Ti3TaC in Pm-3m by LDA+U (remark: without LO-TO splitting) -> highest phonon wavenumber at q = 0 (without LO–TO splitting) 640 cm^-1
Ba2LaTaO6 in R-3, rhombohedral by DFT-r2SCAN (remark: without LO-TO splitting) -> highest phonon wavenumber at q = 0 (without LO–TO splitting) 785 cm^-1
VRh in Pm-3m, cubic, lattice parameters set to VCo values by DFT-PBEsol (remark: without LO-TO splitting) -> highest phonon wavenumber at q = 0 (without LO–TO splitting) 232 cm^-1
TiNiCoAl in F-43m, cubic, at a pressure of 8 GPa by DFT-HSE06 (remark: without LO-TO splitting) -> highest phonon wavenumber at q = 0 (without LO–TO splitting) 360 cm^-1
Mg2CdZn3O6 in P3m1, trigonal, (10-10) biaxial strain, ε = -0.8% by DFT-r2SCAN (remark: without LO-TO splitting) -> highest phonon wavenumber at q = 0 (without LO–TO splitting) 639 cm^-1
HfPb in Cmcm, orthorhombic by DFT-r2SCAN (remark: without LO-TO splitting) -> highest phonon wavenumber at q = 0 (without LO–TO splitting) 149 cm^-1
Zr2VMo2 in R-3m, rhombohedral, lattice parameters set to Ti2VMo2 values by DFT-HSE06 (remark: without LO-TO splitting) -> highest phonon wavenumber at q = 0 (without LO–TO splitting) 293 cm^-1
Cu4Bi in I4/m by DFT-r2SCAN (remark: without LO-TO splitting) -> highest phonon wavenumber at q = 0 (without LO–TO splitting) 185 cm^-1
BeCu2SiS4 in I-42m, tetragonal, (100) in-plane biaxial strain of +3%, no out-of-plane cell relaxation by DFT-PBEsol (remark: without LO-TO splitting) -> highest phonon wavenumber at q = 0 (without LO–TO splitting) 535 cm^-1
Sb4S3SeTe2 in R3m, rhombohedral, sheared by +5.4% between the [11-20] and [1-100] axes by PET-MAD-S 1.6+D3(BJ) (machine-learned potential) (remark: without LO-TO splitting) -> highest phonon wavenumber at q = 0 (without LO–TO splitting) 268 cm^-1
YAgOS in R-3m by DFT-r2SCAN (remark: without LO-TO splitting) -> highest phonon wavenumber at q = 0 (without LO–TO splitting) 488 cm^-1
Pt3Au6ZnHg2 in Cmm2, -2% biaxial strain in the (100) plane by DFT-r2SCAN (remark: without LO-TO splitting) -> highest phonon wavenumber at q = 0 (without LO–TO splitting) 170 cm^-1